DFT results

Formula	Symmetry	Case	Functional	Remark	Result	experiment
Y₂Ga₂AlN₅	R-3m	-	PBEsol	-	density 6.178 g/cm³; mean distance to the nearest neighbour 2.198 Å; lattice constant a 3.187 Å; lattice constant c 37.98 Å; mean distance from the Y site to its 6 nearest neighbours 2.330 Å	-
β-Sn3N4	P63/m	-	PBE+D3(BJ)	-	formation energy 0.20 eV/atom	-
Co₃NiSb₁₂	R-3	-	PBE	-	formation energy -0.17 eV/atom	-
Cd₂NF	R-3m	+1% uniaxial strain parallel to [0001]	WC	-	volume 14.4 Å³/atom	-
L12 ScPt₃	-	-	PET-OMat-S (machine-learned potential)	-	lowest optical phonon at the zone centre (negative if imaginary) 116.5 cm⁻¹	-
SnSSe	-	sheet	HSE06	-	calculated smallest direct gap 2.201 eV	-
Hf₂Zr₂TiO₁₀	R-3m	-	PBEsol	-	lattice constant a 3.551 Å; lattice constant c 42.99 Å; density 7.930 g/cm³; mean distance to the nearest neighbour 2.135 Å	-
ScCu₂InO₄	C2/m	+0.75% uniaxial strain parallel to [001]	PBEsol	-	energy relative to the unstrained cell 0.250 meV/atom; uniaxial stress, positive in tension 1.003 GPa	-
Na₄CoP₂O₈	P-1	-	PBE+U	-	magnetic moment 0.20 μB/atom	-
Pb2SeTe	R-3m	+1% biaxial strain in the (0001) plane	GFN1-xTB (tight binding)	-	energy relative to the unstrained cell 1.418 meV/atom; mean in-plane stress, positive in tension 0.817 GPa	-
HgZnS₂	P6₃mc	uniaxially strained by +2.4% along [11-20], zero transverse strain	HSE06@PBE	-	calculated smallest direct gap 1.295 eV	-
MnZn₃	Pm-3m	-	WC	not the ground state	elastic constant C12 105.0 GPa; elastic constant C44 112.5 GPa; largest spin moment on one atom 2.802 μB; Poisson's ratio (Hill average) 0.265; longitudinal speed of sound in a polycrystal 5.327 km/s; transverse speed of sound in a polycrystal 3.012 km/s	MnZn3 (α): ordered moment 2.5 μB (for Mn, neutron diffraction)